We ran HSE06 fit to orders on NaRuO3 (R-3) (transition: Néel) and found that its mean-field Néel temperature by the fit to orders in HSE06 is 611 K and its Curie-Weiss temperature by the fit to orders in HSE06 is -679 K.